According to scalar-relativistic PBE0, an isolated pair of neutral S and Bi atoms (lowest electronic state found, classical scattering by the repulsive part of the potential, by centre-of-mass energy) (remark: not checked against measurements) has a momentum-transfer cross section (at 100 eV) of 4.66 Å², a momentum-transfer cross section (at 300 eV) of 2.83 Å², a momentum-transfer cross section (at 1000 eV) of 1.51 Å² and a momentum-transfer cross section (at 3000 eV) of 0.761 Å². At the r²SCAN-D4/SMD//B3LYP-D4 level, the Si–Cl bond-breaking reaction in the aqueous acid hydrolysis of SiCl2(OH)-Cl by H3O⁺ (3 additional explicit H₂O, etchant at 1 mol L⁻¹, associative reaction path) (remark: this method missed its lab check; probably too high, as the hydronium must stay beside the bond) shows a Gibbs energy barrier at 25 °C (largest rise from the reactants or any minimum reached first) of 70.4 kJ/mol and a log10 of the Eyring rate per bond in s⁻¹ (25 °C, 1 mol/L of etchant) of 0.5.